First-principles data

At the r2SCAN meta-GGA level, LaMg4Pd2 in P42/mnm shows a formation energy of -0.5 eV per atom. At the r²SCAN+rVV10 level, Ba2Zn5Ge3 in Ibam shows a formation energy of -0.4 eV per atom.